First-principles data

WC gives Na2MgZrSeS3 (space group Pm) a calculated band gap of 0.88 eV.
HSE06 predicts that Mg3NbIr4 (space group I41/amd) has a calculated band gap of 0.00 eV.
HSE03 gives Li$_5$HCl$_4$ (space group I4/mmm) ([110] axis strained by +2%, remaining dimensions unchanged) a calculated band gap of 5.57 eV.
HSE06 gives Nb$_2$RuAl$_3$ (space group P6$_3$/mmc) a calculated band gap of 0.00 eV.